Ni3Sn-type Ti3In, Ga_In, 1-in-6 replacement / PBEsol / substitution energy -0.61 eV
Ti3NbGe8 (C222), Hf substituting for Nb, 1 in 4 / r²SCAN / substitution energy -0.23 eV
Hf5Te4 (hafnium telluride) (I4/m, no. 87), Na_Hf (12-fold site), 1-in-15 replacement / PBEsol / substitution energy 1.86 eV
La3BiSe2 (lanthanum bismuth selenide) (P-3m1, no. 164), S_Se, 1-in-8 replacement / HSE06 / substitution energy -0.21 eV
RhPtGe2 (rhodium platinum germanide) (Pmn21, no. 31), Ru_Rh, 1-in-8 replacement / r²SCAN+rVV10 (remark: doubtful: it includes the strain energy of another functional's geometry) / substitution energy 0.68 eV
Sr2PdNiAs4 (strontium palladium nickel arsenide) (Pm, no. 6), Cd_Pd, 1-in-4 replacement / SevenNet-0 (machine-learned potential) / substitution energy 1.12 eV
TaMoN (tantalum molybdenum nitride) (P4/nmm, no. 129), Pt_Mo, 1-in-8 replacement / MACE-MPA-0 (machine-learned potential) / substitution energy 0.75 eV
NaAlSi (sodium aluminum silicide) (P4/nmm, no. 129), Zn_Si, 1-in-8 replacement / LDA / substitution energy 0.65 eV
Be-Zr compound Be17Zr2 (R-3m, no. 166), Ti_Zr, 1-in-4 replacement / r²SCAN+rVV10 / substitution energy 0.58 eV
Zr-Mo-Fe compound Zr2MoFe3 (R-3m, no. 166), Nb_Zr, 1-in-12 replacement / r²SCAN / substitution energy 0.47 eV
cubic BaSnO3 (Pm-3m), Zn substituting for Sn, 1 in 8 / r²SCAN+D3(BJ) / substitution energy 4.95 eV
chalcopyrite cadmium tin diphosphide, Mo_Cd, 1-in-8 replacement / PBEsol / substitution energy 1.41 eV
SnSi5Ge6 (P2, no. 3), As_Ge (next to 3 Si and 1 Sn), 1-in-12 replacement / r²SCAN (remark: doubtful) / substitution energy 0.49 eV
TlPbBr3 (thallium lead bromide) (Cmcm, no. 63), Cl_Br (2-fold site), 1-in-18 replacement / BLYP (remark: doubtful: it includes the strain energy of another functional's geometry) / substitution energy -0.29 eV
B8 magnesium telluride, Ta_Mg, 1-in-36 replacement / LDA (remark: doubtful: it includes the strain energy of another functional's geometry) / substitution energy 3.55 eV
GeClBr (Pmn21), Au substituting for Ge, 1 in 8 / PET-OMat-S (machine-learned potential) (remark: doubtful: it includes the strain energy of another functional's geometry) / substitution energy 1.57 eV
ZrGe2O6 (C2/c, no. 15), La_Zr, 1-in-4 replacement / PET-OMat-S (machine-learned potential) / substitution energy 2.20 eV
ScAg3As2O8 (C2/m, no. 12), S_O (site 1 of 3), 1-in-16 replacement / PBEsol / substitution energy 2.55 eV
stannite-type copper cobalt tin selenide, Bi_Sn, 1-in-4 replacement / PBEsol / substitution energy 0.68 eV
WC-type molybdenum mononitride (P-6m2, no. 187), Mg_Mo, 1-in-27 replacement / r²SCAN (remark: doubtful) / substitution energy -1.84 eV
B1 titanium monocarbide, Ag_Ti, 1-in-16 replacement / HSE06 / substitution energy 8.20 eV
4H-carborundum, Re_Si (site 1 of 2), 1-in-16 replacement / r²SCAN+rVV10 / substitution energy 5.06 eV
ruthenium monoboride (P-6m2, no. 187), Mg_Ru, 1-in-18 replacement / HSE06 / substitution energy 2.78 eV
Zr-Pd-Bi compound ZrPd6Bi (P4/mmm, no. 123), Pb_Bi, 1-in-4 replacement / PBEsol / substitution energy -0.37 eV
MnNiS4 (manganese nickel sulfide), P_S (next to 1 Mn and 2 Ni) in a sheet, 1-in-24 replacement / r²SCAN / substitution energy 1.14 eV
Ti-Sn compound Ti5Sn3 (P63/mcm, no. 193), Mn_Ti (15-fold site), 1-in-20 replacement / PET-OMat-S (machine-learned potential) / substitution energy 1.19 eV
Ni2PO5 (Fddd, no. 70), C_P, 1-in-4 replacement / PBEsol / substitution energy 5.12 eV
Zr5Ge3 (zirconium germanide) (P63/mcm, no. 193), Sb_Ge, 1-in-12 replacement / PBEsol / substitution energy 0.40 eV
TiAl3-type TaPd3, Cd_Ta, 1-in-9 replacement / HSE06 (remark: doubtful: it includes the strain energy of another functional's geometry) / substitution energy 0.79 eV
CaZrV2O8 (calcium zirconium vanadium oxide) (I-4m2, no. 119), Hf_V (site 1 of 2), 1-in-6 replacement / HSE06 / substitution energy 1.90 eV
face-centered cubic nickel, Ga_Ni, 1-in-27 replacement / r²SCAN / substitution energy -0.82 eV
niobium subcarbide (P-3m1, no. 164), Bi_Nb, 1-in-18 replacement / r²SCAN+rVV10 / substitution energy 4.14 eV